The band of the rock of PH2 bonded to Ge (one mode per cell) at the reacting site after the step PH3(g) → PH2* + H* (at two bonded surface atoms (bare Ge and bare Ge)) on otherwise H-passivated (110) surface of Ge (1.4 nm² cell) was studied in rev-vdW-DF2 (remark: not checked against measurements; the product may have lower forms), where its infrared intensity (per cell, field normal to the surface) equals 0.0 km/mol.
The band of the Si-O stretch of OH bonded to Si (mixed with the motion of the slab's own bonds; one mode per cell) at the reacting site before the step O-HfCl3* + H2O → O-HfCl2(OH)* + HCl (earlier: HfCl4 binds at O-H and loses Cl as HCl) on (101) surface of α-cristobalite SiO2 with 4.9 Q³ silanols/nm² (1.6 nm² cell) was studied in DFT-PBEsol (remark: not checked against measurements; rough, from few k-points), where its infrared intensity (per cell, summed over both in-plane directions) equals 26 km/mol.